Computed values

BeSbAs (space group Pna2$_{1}$, #33); r2SCAN; density 4.99 g/cm³; energy above competing phases 67 meV/atom; cohesive energy 3.13 eV/atom
antifluorite K$_{2}$O; r2SCAN; density 2.43 g/cm³; energy above competing phases -194 meV/atom; cohesive energy 2.68 eV/atom; vs lab value: density = 2.32 g/cm³ (CaF2 type), cohesive energy = 791 kJ/mol (atomization energy of the solid, per formula unit)
KLiIn2Sb2 (space group P3m1); r2SCAN; density 4.58 g/cm³; energy above competing phases 6 meV/atom; cohesive energy 2.53 eV/atom
ThNaGeH (space group P$\bar{6}$m2, #187); r2SCAN; density 7.39 g/cm³; energy above competing phases 256 meV/atom; cohesive energy 3.65 eV/atom; states at Fermi level 0.01 per eV per atom
InBi$_{3}$S$_{6}$ (space group R3m, #160); r²SCAN+rVV10; density 6.15 g/cm³; energy above competing phases 42 meV/atom; cohesive energy 3.37 eV/atom
Nb$_{2}$Na$_{2}$TeS$_{3}$ (space group P3m1, #156); r2SCAN; density 4.82 g/cm³; energy above competing phases 46 meV/atom; cohesive energy 4.49 eV/atom
Bi$_{2}$AgK$_{5}$ (space group R$\bar{3}$m, #166); r²SCAN+rVV10; density 3.93 g/cm³; energy above competing phases 1 meV/atom; cohesive energy 2.06 eV/atom
CaAg3(CN)5 (space group Pm); r2SCAN; density 2.74 g/cm³; cohesive energy 5.02 eV/atom